Computed values

Compound, System, Method, Remark, Upper bound on log10(k∞/s⁻¹) at 200 °C, Upper bound on log10(k∞/s⁻¹) at 300 °C, Upper bound on log10(k∞/s⁻¹) at 400 °C
the gas-phase reaction Mg(OAc)2 → Mg(OAc) + OAc, -, a collision-limit estimate on ωB97M-V//PBE0-D3(BJ), not checked against measurements, -41.4, -30.7, -23.2
gas-phase reaction Cr(Me-amd)3 → Cr(Me-amd)2 + Me-amd, "Me-amd: N,N'-dimethylacetamidinato", a collision-limit estimate on ωB97M(2)//PBE0-D3(BJ), not checked against measurements, -12.9, -7.2, -3.1